Q: What does r2SCAN and r2SCAN+rVV10 give for bismuth aluminum selenide (BiAlSe3) (#40) (remark: signs depend on the cell's orientation)?
A: The lattice-mediated part of the Pockels coefficient r42 is -1.30 pm/V, the lattice-mediated part of the Pockels coefficient r51 is 2.96 pm/V, the lattice-mediated part of the Pockels coefficient r23 is -0.47 pm/V, the lattice-mediated part of the Pockels coefficient r33 is -2.29 pm/V and the lattice-mediated part of the Pockels coefficient r13 is 1.03 pm/V.

Task: estimate the HSE result for BiAl(BO3)2 (#5).
Answer: high-frequency dielectric constant 2.88, optical refractive index 1.70, birefringence 0.141, optical reflectivity at photon energies below E_g 0.067 and optical polarizability 12.4 Å³ per formula unit

Task: estimate the r2SCAN+U result for FeAl(BO3)2 (#148).
Answer: u_rms,∥c(O, 298 K) 0.072 Å and O RMS displacement ⊥ c at 298 K 0.059 Å

Q: What does HSE06 + SOC give for AgAsSe2 (#166)?
A: The conductivity-to-relaxation-time ratio (undoped, a direction, 300 K) is 0.0049 ×10¹⁸ per Ω m s, the conductivity-to-relaxation-time ratio (undoped, a direction, 600 K) is 0.65 ×10¹⁸ per Ω m s, the conductivity-to-relaxation-time ratio (undoped, a direction, 900 K) is 4.5 ×10¹⁸ per Ω m s, the σ_cc/τ at zero doping and T = 300 K is 0.0025 ×10¹⁸ per Ω m s, the σ_cc/τ at zero doping and T = 600 K is 0.38 ×10¹⁸ per Ω m s and the σ_cc/τ at zero doping and T = 900 K is 2.8 ×10¹⁸ per Ω m s.

Task: estimate the HSE result for holes in type-II clathrate Ge (Fd-3m).
Answer: Seebeck coefficient at room temperature and a carrier concentration of 1e+18 cm⁻³ 546 μV/K, Seebeck coefficient at room temperature and a carrier concentration of 1e+19 cm⁻³ 350 μV/K, Seebeck coefficient at room temperature and a carrier concentration of 1e+20 cm⁻³ 172 μV/K and Seebeck coefficient at room temperature and a carrier concentration of 1e+21 cm⁻³ 82 μV/K

Q: What does r²SCAN give for BaNb2F12 (P1)?
A: The highest linear electro-optical (Pockels) coefficient is 3.12 pm/V, the largest EO figure of merit n³r is 10.0 pm/V and the maximum electro-optic figure of merit n³r/ε (ε along the field) is 1.78 pm/V.

Task: estimate the r2SCAN+U result for scandium zirconium vanadium oxide (ScZrV2O6) (#1) (remark: without LO-TO splitting).
Answer: ω_max(Γ) 653 cm-1

Task: estimate the r²SCAN result for calcium platinum oxide (CaPt3O6) (#65) (for T = 300 K).
Answer: frequency below which phonons contribute 50% of κ_L in 100 nm grains 109 cm-1 and frequency below which phonons contribute 90% of κ_L in 100 nm grains 228 cm-1

Task: estimate the r2SCAN + SOC result for holes in Sr2CaMoO6 (Pmmn).
Answer: maximum PF/τ at room temperature 14 ×10¹⁰ W/(m K² s), maximum PF/τ at 600 K 36 ×10¹⁰ W/(m K² s) and maximum PF/τ at 900 K 49 ×10¹⁰ W/(m K² s)

Task: estimate the r2SCAN+U result for strontium lead nickel oxide (Sr3PbNiO6) (#167).
Answer: magnetic moment per atom 0.00 μB/atom

Q: What does r2SCAN+U give for calcium manganese germanium garnet (#88) (for T = 600 K)?
A: The a-axis κ_ph within one 100 nm crystallite is 2.0 W m⁻¹ K⁻¹, the single-grain lattice thermal conductivity κ_l (b axis, 100 nm grain) is 2.0 W m⁻¹ K⁻¹ and the intragrain lattice thermal conductivity along c for a grain size of 100 nm is 1.8 W m⁻¹ K⁻¹.

Q: What does r2SCAN + SOC give for electron transport in stannite-type CuZn2InSe4 (remark: The undoped crystal's own electrons and holes change the coefficient by 10 μV/K or more up to 10¹⁸ per cm³ at 900 K, and the second set's often at heavier doping and lower temperature too. Those values hang on the gap, and on giving electrons and holes the same relaxation time. r2SCAN usually makes a gap too narrow. HSE06 gives these bands a gap of 1.37 eV)?
A: The maximum PF/τ at room temperature is 1.1 ×10¹⁰ W/(m K² s), the maximum PF/τ at 600 K is 3.1 ×10¹⁰ W/(m K² s) and the maximum PF/τ at 900 K is 5.7 ×10¹⁰ W/(m K² s).